[HSE06] Bi₄GeMg₂Si (I4̄, no. 82): calculated band gap = 0.00 eV
[rev-vdW-DF2] In4Al2P3Sb3 (P3m1), +1.6% uniaxial strain along [11-20], other dimensions held: calculated band gap = 0.00 eV